Simulation summary

α-quartz SiO2(0001) surface with 9.7 geminal OH groups per nm², etch step (*O)2SiF2 + Cl2(g) → (*O)SiClF2 + *OCl (Cl2 breaking the Si-O back bond), A_cell = 1.44 nm²; HSE06-D3(BJ)//r²SCAN+rVV10 (remark: not checked against measurements); E_ads = E(surface + reactant) − E(surface) − E(reactant): -0.33 eV
Cl/Si(110), reaction PH3(g) + Cl* → PH2* + HCl(g) (exchange with a surface group; the two bonds swap partners) at a surface Si atom, in-plane supercell area 1.25 nm²; ωB97M-V//r²SCAN+rVV10 (remark: not checked against measurements; includes the strain of a crowded layer); adsorption energy before reaction, E(adsorbed) − E(separated): -0.20 eV; net reaction energy including product desorption, from separated reactants to separated products: 0.48 eV; energy change from separated reactants to products still adsorbed on the surface: 0.31 eV; E_des of the gaseous product: 0.16 eV